Calculated properties

Nb1 S5 Ta1 in Amm2
functional: PET-OMat-S (machine-learned potential)
formation energy per atom: -0.60 eV/atom

Ge1 O7 Si2 Zn1 in C2
functional: GGA-PBEsol
formation energy per atom: -2.25 eV/atom

Al1 B3 N4 in Imm2
functional: r²SCAN+rVV10
formation energy per atom: -0.98 eV/atom

Fe1 Mn1 Ni1 Pt1 in Pmmm
functional: PET-OMat-S (machine-learned potential)
formation energy per atom: -0.17 eV/atom

Al2 Au2 K1 Sr1 in Cm
functional: GGA-PBE
formation energy per atom: -0.35 eV/atom

ordered Cd<sub>0.5</sub>Zn<sub>0.5</sub>Se<sub>0.5</sub>Te<sub>0.5</sub> in R3m
functional: GGA-PBEsol
formation energy per atom: -0.49 eV/atom

C1 Ge5 Si4 Zr2 in P3m1
functional: r²SCAN
formation energy per atom: 0.31 eV/atom

La2 O10 Pd1 Ti3 in I-4m2
functional: GGA-PBE
remark: doubtful: it includes the strain energy of another functional's geometry
formation energy per atom: -2.81 eV/atom

Ge1 Si1 W1 in C2/m
functional: r²SCAN
formation energy per atom: -0.08 eV/atom

C2 Ga1 Mn6 Pb1 in P4/mmm
functional: r²SCAN
remark: doubtful: it includes the strain energy of another functional's geometry
formation energy per atom: 0.01 eV/atom

HfZr2MoB8 in Pmmm
functional: AM05
remark: doubtful: it includes the strain energy of another functional's geometry
formation energy per atom: -0.96 eV/atom

Bi2 Ni1 O6 Sn1 in R3
functional: GGA-PBEsol
formation energy per atom: -1.24 eV/atom